Computed values

1. Cl-covered Si(110), reaction SiH4(g) + Cl* → SiH3* + HCl(g) (exchange with a surface group; the two bonds swap partners) at a surface Si atom, 1.25 nm² cell: r²SCAN+rVV10 (remark: not checked against measurements; includes the strain of a crowded layer) activation barrier (from the adsorbed state) 3.61 eV, transition-state energy (relative to the separated reactants) 3.45 eV, reverse barrier (from the adsorbed products) 2.97 eV, overall barrier (largest rise from any state to a later one, desorption included) 3.61 eV
2. methylated amorphous SiO2 (a model of SiOCH), with 2.8 Si-CH3 and 1.4 OH per nm², reaction O-H* + AlCl3 → O-AlCl2* + HCl, 1.45 nm² cell: r²SCAN+rVV10 (remark: this method missed its lab check on barriers; a lower path may exist; one patch of a glass that a learned potential made; the slab may have a lower form) activation barrier (from the adsorbed state) 0.79 eV, transition-state energy (relative to the separated reactants) -0.66 eV
3. hydroxylated monoclinic HfO2(-111), with 2.3 terminal OH and 2.3 bridging OH per nm², reaction O-H* + Sn(NMe2)4 → O-Sn(NMe2)3* + HNMe2 (first ligand exchange), 1.31 nm² cell: HSE06-D3(BJ)//r²SCAN+rVV10 (remark: r2SCAN+rVV10 missed its lab check on barriers) activation barrier (from the adsorbed state) 0.09 eV, transition-state energy (relative to the separated reactants) -2.25 eV, reverse barrier (from the adsorbed products) 0.93 eV, overall barrier (largest rise from any state to a later one, desorption included) 0.65 eV
4. non-crystalline La2Si2O7, reaction Si-O + H2O → Si-OH + H-O of one molecule with one Si-O bond, at one 1.61 Å bond picked for a low transition state, with the attacked Si bonded to 4 O, and the leaving O to 1 Si and 2 La at angles of 115° and 144° to the bond: r²SCAN on r²SCAN+rVV10 geometries (remark: barely checked against measurements; a learned potential made the glass; other bonds change too; probably about 0.2 eV too low, to judge by coupled cluster on molecules; the search is unsure in glasses with a metal; the highest of 2 saddles; includes the molecule's move from another atom, where it may react more easily; the attacked bond doesn't fully break) activation barrier (from the molecule's lowest state beside the bond) 0.50 eV
5. (2×1)-reconstructed Ge(100) carrying one Cl on every dimer atom, etch step (*Ge)GeCl3 → *GeCl + GeCl2(g) (GeCl2 leaving; once the site has reacted with 2 Cl2), 1.28 nm² cell: RPBE//r²SCAN+rVV10 (remark: r2SCAN+rVV10 missed its lab check on barriers; includes the strain of a crowded layer) activation barrier 0.34 eV, reverse barrier (from the adsorbed products) 1.05 eV
6. bare rutile TiO2(110), etch step *OH + *OH → *O + H2O(g) (H2O forming from OH and a neighbouring OH; once the site has reacted with 2 HBr), 1.15 nm² cell: RPBE//r²SCAN+rVV10 (remark: not checked against measurements; sensitive to the slab's thickness; the initial surface may have a lower form) activation barrier 1.18 eV, reverse barrier (from the adsorbed products) 0.90 eV
7. native copper oxide modeled as Cu2O(100) with 5.6 bridging OH nm⁻², reaction O-H* + Ru(EtCp)(dmpd) → O-Ru(dmpd)* + EtCpH (Ru(EtCp)(dmpd) = (2,4-dimethylpentadienyl)(ethylcyclopentadienyl)ruthenium), 1.43 nm² cell: r²SCAN+rVV10 (remark: this method missed its lab check on barriers; a higher saddle may lie on the way; crowded by its periodic images) activation barrier (from the adsorbed state) 1.82 eV
8. amorphous Si3N4 with 4.3 NH2 and 4.3 NH per nm², reaction N-H* + SiMe2Cl2 → N-SiMe2Cl* + HCl (SiMe2Cl2 = dichlorodimethylsilane), 1.16 nm² cell: r²SCAN+rVV10 (remark: this method missed its lab check on barriers; its edge-sharing tetrahedra may be unusually reactive; one patch of a glass that a learned potential made; the slab has a lower form) activation barrier (from the adsorbed state) 0.61 eV, transition-state energy (relative to the separated reactants) 0.03 eV
9. Si0.5Ge0.5(100)-(2×1), with one F on each dimer atom, etch step (*Ge)SiF3 + HF(g) → *GeH + SiF4(g) (HF breaking the last Si-Ge back bond; once the site has reacted with 2 F2), at a site where one Si atom starts bonded to F at 1.56, F at 1.59, F at 1.59, Ge at 2.36 Å, 1.22 nm² cell: HSE06-D3(BJ)//r²SCAN+rVV10 (remark: r2SCAN+rVV10 missed its lab check on barriers; a higher saddle may lie on the way; one random arrangement of the alloy; other bonds change too; the saddle covers only a later part of the step) activation barrier (from the start of the path) 1.54 eV, transition-state energy (relative to the separated reactants) 0.50 eV
10. 4H-polytype SiC(000-1) otherwise covered by H, reaction SiHCl(g) → SiHCl* (addition to dangling bonds; the Si atom bridges the two sites) at two neighbouring top atoms (bare C and bare C), 0.98 nm² cell: r²SCAN+rVV10 (remark: this method missed its lab check on barriers; a spin crossing wasn't calculated; the saddle may be that of another motion) activation barrier (from the adsorbed state) 0.04 eV, transition-state energy (relative to the separated reactants) -3.16 eV, reverse barrier 1.65 eV
11. clean molybdenum (110) surface, reaction tBuCOOH → C5H9O2* + H* (by C-H scission; tBuCOOH = pivalic acid), 1.12 nm² cell: RPBE//r²SCAN+rVV10 (remark: r2SCAN+rVV10 missed its lab check on barriers) activation barrier (from the adsorbed state) 1.13 eV, transition-state energy (relative to the separated reactants) 0.82 eV
12. clean copper (111) surface, reaction 2 C6H5S* → (C6H5S)2 at a full inhibitor layer of benzenethiol (bound by PhSH → C6H5S* + ½ H2; 5.4 per nm²), 1.48 nm² cell: optB88-vdW//r²SCAN+rVV10 (remark: r2SCAN+rVV10 missed its lab check on layers' densities and losses; from a constrained structure, not a true saddle) activation barrier 1.56 eV
13. wurtzite CoO(0001) with 5.7 bridging OH per nm² (a model of native cobalt oxide), reaction O-H* + Hf(NEtMe)4 → O-Hf(NEtMe)3* + HNEtMe (Hf(NEtMe)4 = tetrakis(ethylmethylamido)hafnium), 1.40 nm² cell: optB88-vdW//r²SCAN+rVV10 (remark: r2SCAN+rVV10 missed its lab check on barriers; includes a rearrangement of the surface; this method nearly closes the oxide's gap) activation barrier (from the adsorbed state) 0.18 eV
14. a-Al2O3 with 7.2 OH/nm², etch step *Al + *OH + HF(g) + HF(g) → *Al-F + HF(g) + H2O(g) (HF turning OH into H2O, with a second HF as the proton's relay), 1.11 nm² cell: HSE06-D3(BJ)//r²SCAN+rVV10 (remark: not checked against measurements; one patch of a glass that a learned potential made; other bonds change too; the surface is metastable, as it has a lower form) activation barrier (from the adsorbed state) 0.49 eV
15. bare W(110), reaction Mo(C6H6)2 → C12H11Mo* + H* (by C-H scission) at a full inhibitor layer of butanethiol (bound by BuSH → C4H9* + S* + ½ H2; 2.7 per nm²), 1.48 nm² cell: rev-vdW-DF2//r²SCAN+rVV10 (remark: not checked against measurements; from a constrained structure, not a true saddle; the inhibitors move aside, over an unknown barrier; the top may be a constrained point on the way into the layer; the true top may be higher) activation barrier (from the adsorbed state) 2.07 eV
16. Ru(0001) surface covered by a quarter monolayer of oxygen on hcp sites in a (2×2) pattern, reaction Ru(dmbd)(CO)3 → Ru(dmbd)(CO)2* + CO* (Ru(dmbd)(CO)3 = tricarbonyl(2,3-dimethylbutadiene)ruthenium), 1.01 nm² cell: optB88-vdW//r²SCAN+rVV10 (remark: r2SCAN+rVV10 missed its lab check on barriers) activation barrier (from the adsorbed state) 0.28 eV, transition-state energy (relative to the separated reactants) -2.54 eV